Computed values

[HSE06] monoclinic hafnium dioxide (P2_1/c), mercury-for-hafnium substitution (Hg(Hf)), charge -3, spin 1/2, about C1 symmetry, nucleus: O with 3 Hf at 2.03 to 2.15 Å, 2.55 Å from the atom with the most spin (remark: this charge is never the stable one): principal ¹⁷O hyperfine value (smallest in size) = -63.1 MHz, principal ¹⁷O hyperfine value (middle in size) = -63.3 MHz, principal ¹⁷O hyperfine value (largest in size) = -77.8 MHz, core-polarization part of the isotropic ¹⁷O hyperfine coupling = 2.83 MHz